Compound	Symmetry	System	Method	Remark	Result
m-HfO₂	-	lithium interstitial adjacent to a lutetium atom occupying a hafnium lattice site, charge +1, spin 1/2, about C1 symmetry, nucleus: O with 3 Hf at 2.05 to 2.15 Å, 2.7 Å from the atom with the most spin	r2SCAN on HSE06 geometries	in a test radical the isotropic part was over 25% off the all-electron value	isotropic ¹⁷O hyperfine coupling a -9.31 MHz; axial ¹⁷O hyperfine coupling b (A∥ = a + 2b) -9.90 MHz
diamond-cubic Ge	-	manganese interstitial, at the measured lattice, charge +2, spin 5/2, about Td symmetry, nucleus: Ge with 4 Ge at 2.44 to 2.45 Å, 5.02 Å from the atom with the most spin, mean of 4 alike	DFT-HSE06	-	net spin on the atom (in its Voronoi cell) 0.015 electrons; net s spin on the atom (in its PAW sphere) 0.002 electrons; net p spin on the atom (in its PAW sphere) 0.007 electrons; net d spin on the atom (in its PAW sphere) 0.001 electrons
a-In–Ga–Zn–O with cation ratio In:Ga:Zn = 1:2:1	-	Zn atom (bonded to 5 O; 3.85 Å from the defect) at interstitial H (charge +1; as a hydroxyl; nearest metals Ga at 2.4 Å, Ga at 2.5 Å, Zn at 2.9 Å, In at 3.1 Å and Ga at 3.2 Å)	DFT-r2SCAN	such values missed their lab check; a learned potential made the glass	quadrupole coupling C_Q of ⁶⁷Zn -13.1 MHz; field-gradient asymmetry η 0.69
α-Al₂O₃	R3̄c	technetium atom occupying an aluminum lattice site, spin magnetic moments of 3 and 2 μB in charge states +1 and 0, respectively	HISS	this method missed its lab check	transition level above valence band (+1/0) 4.43 eV; transition level below conduction band (+1/0) 5.02 eV